Simulation summary

GaAs, Zr-for-Ga substitution (Zr_Ga), charge 0, spin 1/2, about D2 symmetry, nucleus: As with 4 Ga at 2.44 to 2.46 Å, 6.2 Å from the atom with the most spin, mean of 4 alike; HSE06 (remark: the isotropic part lacks core polarization; in a test radical the isotropic part was over 25% off the all-electron value); principal HFCC A(⁷⁵As), smallest in magnitude: 6.83 MHz; ⁷⁵As hyperfine principal component A2 (ordered by magnitude): 7.04 MHz; largest-magnitude principal value of the ⁷⁵As hyperfine tensor: 8.84 MHz